Calculated properties

| crystal | case | method | remark | intensity-weighted ⟨ν̃_harm⟩ [cm⁻¹] | anharmonic wavenumber ν̃_anh (Morse approximation) [cm⁻¹] | harmonic frequency with H replaced by D [cm⁻¹] |
|---|---|---|---|---|---|---|
| a-InGaZnO4 terminated by OH at an areal density of 6.9 nm⁻² | band of the antisymmetric C-H stretch of CH3 bonded to Si (4 modes per cell) at the reacting site before the step O-H* + O-SiMe2(NMe2)* → (O)2SiMe2* + HNMe2 (earlier: SiMe2(NMe2)2 binds at O-H and loses NMe2 as HNMe2), supercell cross-section 1.2 nm² | r2SCAN+rVV10 | such values missed their lab check in r2SCAN+rVV10; one small patch, and a learned potential made the glass | 3099 | 2972 | 2291 |